Computed values

Q: What does PBEsol give for WIr (Pm-3m) (constrained to the WAg lattice)?
A: The density of states within about 0.2 eV of the Fermi level is 1.715 states/eV per atom and the mean Fermi velocity is 4.213 10⁵ m/s.

Q: What does PBEsol give for Ta2Ru2PtCo3 (C2/m)?
A: The density of states within about 0.2 eV of the Fermi level is 0.981 states/eV per atom.